DFT results

2H-MoTe₂ (space group P63/mmc) with Nb replacing 4.17% of the Mo atoms (5.4×10²⁰ cm⁻³), neutral dopants periodically arranged in the layered bulk, cell fixed to the undoped r2SCAN+rVV10 one, spin-orbit interaction omitted by TASK on r2SCAN+rVV10 geometries (remark: the same calculation in HSE06 missed its lab check) → m*_opt along c (rigid-band model of the undoped host at the same hole density) 2.01 m₀, rigid-band in-plane (⊥ c) optical effective mass of the undoped host at the same hole density 0.926 m₀